First-principles data

orthorhombic Mg3Cu5 intermetallic (space group C222), -2% [001] uniaxial strain
functional: PBEsol
volume per atom: 13.8 A^3/atom